Computed values

When a neutral vacant Ge site (site 2 of 2) in trigonal GeSi2C2Sn (space group No. 156) (vs. pure elements, 48 atoms/cell) is calculated with PET-OMat-S (machine-learned potential), the formation energy is -0.44 eV.
We ran DFT-LDA on neutral O in an interstitial position in anti-rutile Ti2N (Ti-rich limit, 24-atom supercell) (remark: doubtful: it includes the strain energy of another functional's geometry) and found that its formation energy is -4.34 eV.
When a neutral vacant Nb site (site 2 of 2) in monoclinic LaYNb2O8 (space group No. 5) (vs. pure elements, 24 atoms/cell) is calculated with GGA-PBEsol, the formation energy is 12.67 eV.
We ran GGA-PBE on neutral interstitial Ga in trigonal GaAlN2 (space group No. 156) (vs. pure elements, 32 atoms/cell) (remark: doubtful: it includes the strain energy of another functional's geometry) and found that its formation energy is 10.21 eV.
We ran GGA-PBE on a neutral vacant Ir site in tetragonal KIr4O8 (space group No. 87) (vs. pure elements, 26 atoms/cell) and found that its formation energy is 0.95 eV.
When a neutral Se vacancy (site 4 of 4) in TaNb3Se8 (space group P2/m) (24-atom cell, from the pure elements) is calculated with r2SCAN meta-GGA, the formation energy is 2.62 eV.
We ran optB88-vdW on neutral interstitial Cu in rhombohedral PtCuAl4 (space group No. 166) (vs. pure elements, 24 atoms/cell) (remark: doubtful: it includes the strain energy of another functional's geometry) and found that its formation energy is 0.13 eV.
When a neutral vacant Na site (site 1 of 2) in cubic Na2Cd3S4 (space group No. 215) (vs. pure elements, 36 atoms/cell) is calculated with PET-MAD-S 1.6 (machine-learned potential), the formation energy is 2.16 eV.
We ran PBE+D3(BJ) on a neutral Cu interstitial in trigonal Se (space group P3221) (27-atom cell, from the pure elements) and found that its formation energy is 1.37 eV.
We ran AM05 on a neutral Ta-on-Al antisite (next to 8 Al, 2 Nb and 2 Ta) in monoclinic TaNbAl6 (space group No. 12) (vs. pure elements, 24 atoms/cell) (remark: doubtful: it includes the strain energy of another functional's geometry) and found that its formation energy is 1.27 eV.
When a neutral vacant Mo site in β-MoSi2 (Si-rich limit, 27-atom supercell) is calculated with r2SCAN meta-GGA, the formation energy is 1.96 eV.
We ran GGA-PBE on a neutral vacant Pt site in a sheet of HfPtSe2Te2 (vs. pure elements, 36 atoms/cell) (remark: doubtful: it includes the strain energy of another functional's geometry) and found that its formation energy is 1.88 eV.
We ran DFT-LDA on a neutral N vacancy (site 1 of 2) in orthorhombic MgSiN2 (space group Pna21) (32-atom cell, from the pure elements) (remark: doubtful: it includes the strain energy of another functional's geometry) and found that its formation energy is 6.37 eV.
When a neutral In-on-Zn antisite in rhombohedral InScZnO4 (space group No. 160) (vs. pure elements, 49 atoms/cell) is calculated with GGA-PBEsol, the formation energy is 0.60 eV.
We ran GGA-PBEsol on a neutral Hf-on-Ge antisite (site 2 of 2) in orthorhombic HfSnGe2O8 (space group No. 35) (vs. pure elements, 24 atoms/cell) and found that its formation energy is -5.49 eV.
When a neutral vacant Zn site in monoclinic CdZnO2 (space group No. 8) ((10-10) biaxial strain ε = +3% (indexed on the ordered crystal's axes), 36 atoms per cell, elemental reference states) is calculated with SevenNet-0 (machine-learned potential), the formation energy is 4.65 eV.
We ran GGA-PBE on a neutral vacant In site (site 1 of 6) in monoclinic In6P4SbAs (space group No. 6) (vs. pure elements, 24 atoms/cell) (remark: doubtful: it includes the strain energy of another functional's geometry) and found that its formation energy is 3.38 eV.
We ran SevenNet-l3i5 (machine-learned potential) on a neutral vacant Co site (next to 6 Co, 3 Ge and 4 Si) in monoclinic Co2GeSi (space group No. 4) (vs. pure elements, 32 atoms/cell) and found that its formation energy is 1.03 eV.
We ran r2SCAN meta-GGA on a neutral In-on-P antisite in rhombohedral In3GaPAs3 (space group No. 160) (vs. pure elements, 32 atoms/cell) (remark: doubtful: it includes the strain energy of another functional's geometry) and found that its formation energy is 1.52 eV.
We ran vdW-DF-C09 on a neutral In-on-Sc antisite in ScInN2 (space group I41/amd) (32-atom cell, from the pure elements) (remark: doubtful: it includes the strain energy of another functional's geometry) and found that its formation energy is 4.75 eV.
We ran r2SCAN meta-GGA on a neutral vacant P site in zinc-blende InP (P-rich limit, 32-atom supercell) and found that its formation energy is 3.17 eV.
We ran GGA-PBEsol on a neutral Mg vacancy in Mg2NCl (space group R-3m) (28-atom cell, from the pure elements) and found that its formation energy is 4.82 eV.
When a neutral Cu-on-S antisite (4-fold site) in CuCrS2 (space group R3m) (28-atom cell, from the pure elements) is calculated with GGA-PBEsol, the formation energy is 4.02 eV.
When neutral N in an interstitial position in tetragonal Hf7ZrC8 (space group No. 123) (vs. pure elements, 32 atoms/cell) is calculated with GGA-PBE (remark: doubtful), the formation energy is 2.99 eV.
When a neutral Se vacancy in Cd3SeTe2 (space group P63mc) (36-atom cell, from the pure elements) is calculated with GGA-PBE, the formation energy is 2.39 eV.
We ran MACE-MPA-0+D3(BJ) (machine-learned potential) on neutral interstitial O in orthorhombic K2TaNbO6 (space group No. 38) (vs. pure elements, 30 atoms/cell) and found that its formation energy is 1.52 eV.
We ran MACE-MPA-0+D3(BJ) (machine-learned potential) on a neutral S-on-W antisite in trigonal WMoSSe3 (space group No. 156) (vs. pure elements, 24 atoms/cell) and found that its formation energy is 4.57 eV.
We ran GGA-PBEsol on a neutral vacant Bi site in hexagonal RbBiTe2 (space group No. 194) (vs. pure elements, 32 atoms/cell) (remark: doubtful) and found that its formation energy is 3.87 eV.
When a neutral vacant Mg site (site 7 of 7) in orthorhombic Mg14HfSn (space group No. 38) (vs. pure elements, 32 atoms/cell) is calculated with MACE-MPA-0 (machine-learned potential), the formation energy is 1.01 eV.
When a neutral As-on-P antisite (next to 3 Al and 1 Ga) in monoclinic Ga2AlPAs2 (space group No. 6) (vs. pure elements, 24 atoms/cell) is calculated with PBEsol+D3(BJ) (remark: doubtful: it includes the strain energy of another functional's geometry), the formation energy is 0.24 eV.
We ran GGA-PBEsol on a neutral Bi interstitial in Sr4Bi3 (space group I-43d) (28-atom cell, Sr-rich) and found that its formation energy is 2.68 eV.
We ran vdW-DF-cx on a neutral Se interstitial in Sn2Pt2SSe7 (space group P3m1) (36-atom cell, from the pure elements) (remark: doubtful: it includes the strain energy of another functional's geometry) and found that its formation energy is 2.15 eV.